Simulation summary

Within HSE06 on r2SCAN geometries, an O atom (bonded to 1 In, 2 Ga and 1 Zn; 2.71 Å from the defect) at an O vacancy holding one H (charge -1; as H on metal; the missing O was bonded to 2 In and 1 Ga; nearest metals In at 1.9 Å, In at 2.5 Å, Ga at 3.1 Å, Ga at 3.7 Å and Ga at 3.8 Å) in amorphous InGaZnO4 (remark: such values missed their lab check; a learned potential made the glass; it may ionize in a larger cell; metals trap two of the electrons, and in HSE06 such forms are almost never as stable as charge +1) is found to have a ¹⁷O quadrupolar coupling constant C_Q of 3.40 MHz.